DFT results

We ran r²SCAN on HSE06 geometries on C on O's site next to Sn on Ga's site in beta-Ga2O3 (C2/m) (charge 0, spin 1/2, on the Ga site with 6 O at a mean 2.00 Å and the O site with 3 Ga at a mean 1.87 Å, about Cs symmetry) (remark: this charge is never the stable one) and found that its total spin-up minus spin-down population of the C atoms is 0.82 electrons, its total spin-up minus spin-down population of the Ga atoms is 0.01 electrons, its total spin-up minus spin-down population of the O atoms is 0.16 electrons and its total spin-up minus spin-down population of the Sn atoms is 0.01 electrons.

When a niobium–carbon defect pair (NbZr–CO) in monoclinic zirconium oxide (defect charge -2, S = 1/2, O position (4 × Zr, d$_{avg}$ = 2.21 Å), ~C1 point symmetry) is calculated with HSE, the total spin-up minus spin-down population of the C atoms is 0.00 electrons, the total spin-up minus spin-down population of the Nb atoms is 0.73 electrons, the total spin-up minus spin-down population of the O atoms is 0.17 electrons and the total spin-up minus spin-down population of the Zr atoms is 0.10 electrons.

When a sulfur–magnesium defect pair (SC–MgC) in diamond (carbon) (Q = -1, S = 1/2, point group ~Cs) is calculated with HSE (remark: this charge is never the stable one; probably depends on the cell's size), the total spin-up minus spin-down population of the C atoms is 0.75 electrons, the total spin-up minus spin-down population of the Mg atoms is 0.00 electrons and the total spin-up minus spin-down population of the S atoms is 0.25 electrons.